Simulation summary

formula; system; method; remark; result
Cu substituting for Si at the coincidence interface of tetragonal WSi2(110) with N-terminated TiN(111); one solute atom per 0.71 nm², matched at 4:9 surface cells, rotated by 0.2°, TiN strained by 1.2% and 0.4%; GGA-PBEsol; "not checked against measurements; an idealized interface, with no sites tried inside the TiN"; segregation energy from a substitutional site in bulk WSi2 (negative if bound) (most stable site) -0.01 eV
C11b WSi₂ with Ni substituted on W sites at the (114)[11̄0] symmetric tilt grain boundary; substituting for W 2.5 Å from the boundary plane, one solute atom per 0.82 nm²; r²SCAN; not checked against measurements; segregation energy from a substitutional site in bulk WSi2 (negative if bound) -0.53 eV